Compound, Symmetry, Theory, "Phonon-limited resistivity at 300 K along the most conductive direction (r2SCAN, with any spin-orbit correction) [micro-ohm cm]"
Ti4CN, P21/c, DFT-r2SCAN, 25.35